## HfRhAs (Pnma), Ga_As center, substituted fraction x = 1/8
optB88-vdW results
D(E) averaged from about 0.4 eV below to about 0.4 eV above EF: 0.427 states/eV per atom

## MnFe₅Co₂Ni₂ (P4mm)
DFT-PBEsol results
remark: doubtful
D(E) averaged from about 0.4 eV below to about 0.4 eV above EF: 1.254 states/eV per atom
spin polarisation near the Fermi level: 3.57 %
largest local magnetic moment (spin contribution): 2.419 μB

## HfNbPtS6 (P3m1), neutral Pt-on-S antisite (site 6 of 6), 36-atom cell
rMS-RPBEl results
D(E) averaged from about 0.4 eV below to about 0.4 eV above EF: 0.284 states/eV per atom

## Sr3Zn11 (Immm), Ta substituting for Sr (17-fold site), 16.7% Ta
HISS results
D(E) averaged from about 0.4 eV below to about 0.4 eV above EF: 0.302 states/eV per atom

## NbMo₅PtAg (Pmm2)
r2SCAN+SOC results
D(E) averaged from about 0.4 eV below to about 0.4 eV above EF: 0.953 states/eV per atom

## Ta₃Nb₂Fe (Cmmm)
DFT-r2SCAN results
D(E) averaged from about 0.4 eV below to about 0.4 eV above EF: 1.038 states/eV per atom
spin polarisation near the Fermi level: 7.13 %
largest local magnetic moment (spin contribution): 1.864 μB

## Lu₅Ga₃O (Fmmm), neutral Va_Lu center (4-fold site), periodic cell with 36 atoms
DFT-r2SCAN results
D(E) averaged from about 0.4 eV below to about 0.4 eV above EF: 0.453 states/eV per atom

## La₂Pd₃InSi₄ (P4̄m2)
DFT-HSE06 results
D(E) averaged from about 0.4 eV below to about 0.4 eV above EF: 0.257 states/eV per atom

## Mg₂Ga (P31c), Ge_Ga center (9-fold site), substituted fraction x = 1/18
DFT-PBEsol results
remark: doubtful: the cells may differ in a second way, such as a distortion that only some of them made, so their differences needn't come from the stated change
D(E) averaged from about 0.4 eV below to about 0.4 eV above EF: 0.333 states/eV per atom

## NbW₃Mo₂ (P4/mmm), neutral Va_W center (next to 4 Mo and 4 W), periodic cell with 24 atoms
DFT-r2SCAN results
D(E) averaged from about 0.4 eV below to about 0.4 eV above EF: 0.618 states/eV per atom

## Ag₂ClF₂ (Fddd)
DFT-HSE06 results
D(E) averaged from about 0.4 eV below to about 0.4 eV above EF: 0.392 states/eV per atom

## Heusler TiCu₂Al, Mn_Al center, substituted fraction x = 1/8
TM results
D(E) averaged from about 0.4 eV below to about 0.4 eV above EF: 0.461 states/eV per atom
spin polarisation near the Fermi level: -14.95 %
total magnetization of the cell: 4.085 μB
largest local magnetic moment (spin contribution): 3.585 μB

## PdNb₂S₆ (C2/m), neutral Va_Nb center, periodic cell with 27 atoms
MS-PBEl results
D(E) averaged from about 0.4 eV below to about 0.4 eV above EF: 0.230 states/eV per atom

## Hf8Ni6CuAu (Cm)
r2SCAN+rVV10 results
D(E) averaged from about 0.4 eV below to about 0.4 eV above EF: 0.646 states/eV per atom

## ScNbC₂ (P6₃/mmc), La_Sc center, substituted fraction x = 1/8
DFT-HSE06 results
D(E) averaged from about 0.4 eV below to about 0.4 eV above EF: 0.221 states/eV per atom

## TiTaNiAu (P4mm), Co_Ni center, substituted fraction x = 1/8
DFT-HSE06 results
D(E) averaged from about 0.4 eV below to about 0.4 eV above EF: 0.383 states/eV per atom

## ZrNbMoIr (F-43m)
DFT-HSE06 results
D(E) averaged from about 0.4 eV below to about 0.4 eV above EF: 0.299 states/eV per atom

## Ta₃Cu (Pm3̄n)
DFT-r2SCAN results
D(E) averaged from about 0.4 eV below to about 0.4 eV above EF: 1.101 states/eV per atom

## Mg₂ZrPt₉ (P4/mmm), neutral Mg_Pt center (site 1 of 4), periodic cell with 24 atoms
OFR2 results
D(E) averaged from about 0.4 eV below to about 0.4 eV above EF: 0.609 states/eV per atom

## Nb2SnPb3 (Fdd2)
DFT-PBEsol results
D(E) averaged from about 0.4 eV below to about 0.4 eV above EF: 0.559 states/eV per atom
GH: 46.69 GPa
Young's modulus (Voigt–Reuss–Hill average): 120.7 GPa
highest Γ-point phonon frequency of the simulation cell: 215.6 1/cm
energy of mixing ΔE_mix (reference states: NbSn₂ and NbPb₂, both in space group Fddd): 7.990 meV atom⁻¹
Poisson's ratio (Hill): 0.293

## Cu2Al3 (P-3m1), Re substituting for Al (6-fold site), 1 in 18
DFT-r2SCAN results
D(E) averaged from about 0.4 eV below to about 0.4 eV above EF: 0.307 states/eV per atom

## Mg11YCu (C2/m)
DFT-r2SCAN results
D(E) averaged from about 0.4 eV below to about 0.4 eV above EF: 0.413 states/eV per atom

## Zr₈In₂C₃N₃ (P3̄m1)
DFT-PBEsol results
D(E) averaged from about 0.4 eV below to about 0.4 eV above EF: 0.265 states/eV per atom

## Y₅Ag (P4/mmm)
MS-PBEl results
D(E) averaged from about 0.4 eV below to about 0.4 eV above EF: 1.480 states/eV per atom